DFT results

cubic boron monoarsenide, Mn$_{\mathrm{B}}$ center, most stable geometry for each charge state / r2SCAN (remark: not checked against measurements) / one third of the trace of the isotropic elastic dipole tensor, Tr(P)/3, in the -1 charge state with the Fermi energy at the valence-band edge (positive if the defect expands the lattice) 15.1 eV
GaAs (gallium(III) arsenide), Ag$_{\mathrm{i}}$ center, in the most stable geometry along its diffusion pathway / r2SCAN (remark: a rival form or path lies close; this method missed its lab check) / one third of the trace of the isotropic elastic dipole tensor, Tr(P)/3, in the +1 charge state with the Fermi energy at the valence-band edge (positive if the defect expands the lattice) 8.3 eV
rock-salt tantalum monocarbide, Li$_{\mathrm{Ta}}$ center / PBEsol (remark: not checked against measurements) / isotropic elastic dipole (positive for lattice expansion) -4.1 eV
zinc-blende GaP [F-43m], interstitial Co, in the lowest form on its migration path / HSE06 (remark: a rival form or path lies close; not checked against measurements) / one third of the trace of the isotropic elastic dipole tensor, Tr(P)/3, in the +1 charge state with the Fermi energy at the valence-band edge (positive if the defect expands the lattice) 3.7 eV